Compound & Space group & System & Functional & Remark & Result & expt. \\
\hline
orthorhombic Be2InN4Sb & Pmn21 & - & r2SCAN & - & net magnetic moment μ 0.00 μB/atom & - \\
orthorhombic vanadium(II) oxide & Pmmn & - & r2SCAN+U with independent particles and r2SCAN+U's gap, at 589 nm & - & birefringence at 589 nm (if below the direct band gap) 0.148; refractive index at 589 nm (for photon energies below the direct gap) 2.56 & - \\
orthorhombic Ca5In2Sb6 & Pbam & - & r2SCAN+rVV10 with the gap of HSE06, with independent particles & - & maximum principal long-wavelength index of refraction 3.79; E0 (Wemple-DiDomenico model) 2.5 eV & - \\
alpha-trimagnesium dibismuthide & P-3m1 & - & optB86b-vdW & - & ΔHf -0.25 eV/atom & formation enthalpy = -36.5 kcal/mol \\
tetragonal AgIn2SbTe2 & I-4m2 & - & Boltzmann equation in the hybrid HSE06 & - & off-diagonal share of the lattice thermal conductivity at 300 K in an HSE06 BTE calculation 2.14 %; ratio of κL along the most conductive direction to that along the least conductive at 300 K (Boltzmann transport, HSE06) 1.64; min. principal κL (300 K, BTE, HSE06) 2.16 W/(m·K); mode-averaged phonon linewidth normalized by frequency at 300 K with the HSE06 hybrid functional 3.0 %; directionally averaged HSE06 κL at 300 K 3.07 W/(m·K) & - \\
tetragonal BeTe2Zn & P-4m2 & - & r2SCAN with independent particles and HSE06's gap, where absorption reaches 1 per μm & by direct transitions alone, 0.73 eV above the indirect gap & optical absorption edge taken at α = 1 μm⁻¹ 3.09 eV & - \\
cubic pyrochlore yttrium digermanate & - & temperature: 300 & HSE06 & - & lattice part of the thermal conductivity parallel to c at 300 K (Boltzmann transport theory, HSE06 hybrid DFT) 6.33 W/(m·K) & - \\
orthorhombic Mn3Ni5 & Cmmm & - & r2SCAN+DMFT at 600 K with a fixed double counting & - & resistivity change with the assumed scattering rate scaled by 0.1 8 %; DMFT-calculated S²/ρ in the PM phase at 600 K 3.7 μW/(cm K²); paramagnetic-state electron thermal conductivity at 600 K from dynamical mean-field theory 13.9 W/(m·K) & - \\